Simulation summary

compound & symmetry & system & theory & remark & surface energy [J/m²] \\
\hline
InMo3Re3Te6Se2 & R3 & (01-12) surface & r²SCAN+rVV10 & may be polar & 0.52 \\